Calculated properties

According to DFT-r2SCAN, the point defect Zn_{In} (4-fold site) in CaIn5O8 (F-43m, No. 216) (1 in 20) has a lattice constant a of 9.234 Å, a mean distance from the doped site to its 4 nearest neighbours of 2.082 Å and a change in volume per atom of -1.371 %.
At the DFT-PBEsol level, HfZr2Co3 (P-3m1, No. 164) (remark: doubtful) shows a lattice constant a of 4.424 Å, a lattice constant c of 10.87 Å, a density of 9.692 g/cm³, a mean distance to the nearest neighbour of 2.694 Å and a shortest distance between two atoms of 2.681 Å.
According to DFT-r2SCAN, Zn substituting for Ni in NiAl3 (Pmmm) (1 in 8) has a lattice constant a of 2.769 Å, a lattice constant b of 3.706 Å, a lattice constant c of 5.449 Å, a mean distance from the doped site to its 12 nearest neighbours of 2.721 Å and a change in volume per atom of 1.660 %.
At the DFT-r2SCAN level, Ta4CdRh11 (P4/mmm, No. 123) (middle pair) shows a lattice constant a of 7.862 Å, a lattice constant c of 7.634 Å and a shortest distance between the two Cd atoms of 3.817 Å.
According to DFT-PBEsol, FrLiHgSe2 (I-4m2, No. 119) has a lattice constant a of 4.376 Å, a lattice constant c of 14.70 Å, a density of 6.943 g/cm³, a mean distance to the nearest neighbour of 2.894 Å and a shortest distance between two atoms of 2.678 Å.
According to DFT-r2SCAN, W substituting for Ca in CaMgY2 (P4mm) (1 in 8) has a lattice constant a of 3.588 Å, a lattice constant c of 9.672 Å, a mean distance from the doped site to its 12 nearest neighbours of 3.357 Å and a change in volume per atom of -4.651 %.
According to DFT-HSE06, the point defect S_{Te} in Zn3Se2Te (P63mc, No. 186) (16.7% S) has a lattice constant a of 4.101 Å, a lattice constant c of 20.19 Å, a mean distance from the doped site to its 4 nearest neighbours of 2.368 Å and a change in volume per atom of -2.135 %.
At the DFT-r2SCAN level, Cd substituting for Nb in Sr2AlNbO6 (Fm-3m) (1 in 4) shows a lattice constant a of 7.834 Å, a mean distance from the doped site to its 6 nearest neighbours of 2.123 Å and a change in volume per atom of 1.811 %.
At the DFT-r2SCAN level, RaIn2P2 (P63/mmc, No. 194) shows a lattice constant a of 4.226 Å and a lattice constant c of 18.81 Å.
According to DFT-HSE06, Mg2HgSe3 (Cc, No. 9) has a lattice constant a of 7.373 Å, a lattice constant b of 12.77 Å, a lattice constant c of 7.396 Å, a density of 4.923 g/cm³, a mean distance to the nearest neighbour of 2.591 Å and a β of the conventional cell of 109.6 °.
According to DFT-r2SCAN, BeZnSi2As4 (C2, No. 5) has a lattice constant a of 7.736 Å, a lattice constant b of 10.80 Å, a lattice constant c of 12.24 Å, a density of 4.417 g/cm³, a mean distance to the nearest neighbour of 2.324 Å and a β of the conventional cell of 108.4 °.
According to DFT-PBEsol, BaSn2Te3 (P-3m1, No. 164) has a lattice constant a of 4.588 Å, a lattice constant c of 11.43 Å, a density of 6.040 g/cm³, a mean distance to the nearest neighbour of 3.227 Å and a shortest distance between two atoms of 3.185 Å.